| crystal | space group | system | method | remark | result |
|---|---|---|---|---|---|
| gas-phase reaction MoO2Cl2(C2H4) → MoO2Cl2 + C2H4 | - | - | ωB97M(2)//PBE0-D3(BJ) | this method missed its lab check; a ligand is only loosely held | bond strength as the dissociation enthalpy at T = 298 K 10.6 kJ mol⁻¹ |
| diffusion of the Ti vacancy along the Σ5 (310)[001] symmetric tilt grain boundary in rock-salt TiN | - | - | r2SCAN meta-GGA | not checked against measurements | E_segr vs the same defect in bulk TiN (<0 = bound) -0.31 eV |
| neutral P atom interacting with a neutral Ge atom in vacuum | - | lowest-lying electronic state obtained | scalar-relativistic r²SCAN | - | HOMO energy at 1.8 Å -6.63 eV; HOMO energy at 2 Å -6.21 eV |
| hexagonal lanthanum sesquioxide | P-3m1, trigonal | H-H pair (H_i–H_i), charge -1, spin 1/2, about C2 symmetry, nucleus: H with 6 O at 2.55 to 2.56 Å and 6 La at 2.63 to 2.66 Å, part of the defect, 3.96 Å from the atom with the most spin | HSE06 hybrid DFT | this charge is never the stable one | smallest-magnitude principal value of the ¹H hyperfine tensor -0.21 MHz; middle principal ¹H HFC value by magnitude 0.52 MHz; ¹H principal hyperfine coupling constant (largest in magnitude) 3.40 MHz |